Calculated properties

Task: estimate the harmonic transition-state theory on r2SCAN+rVV10//rev-vdW-DF2 result for the reaction BHBr* → BBr* + H* on Mo(110) (remark: the same calculation in rev-vdW-DF2 missed its lab check on barriers).
Answer: log10(k_f/s⁻¹) at 200 °C 10.2, log10(k_f/s⁻¹) at 300 °C 10.7, log10(k_f/s⁻¹) at 400 °C 11.0 and log₁₀(k_−1/s⁻¹), reverse step, per site with θ = 1 for each reacting adsorbate, T = 300 °C 9.4

Task: estimate the harmonic transition-state theory on rev-vdW-DF2 result for the surface reaction RuCl(CO)3_ads → RuCl(CO)2_ads + CO_ads over Ru(0001) (remark: this method missed its lab check on barriers; an earlier saddle may be higher).
Answer: log10(k_f/s⁻¹) at 200 °C 7.8, log10(k_f/s⁻¹) at 300 °C 9.0, log10(k_f/s⁻¹) at 400 °C 9.8 and log₁₀(k_−1/s⁻¹), reverse step, per site with θ = 1 for each reacting adsorbate, T = 300 °C 9.9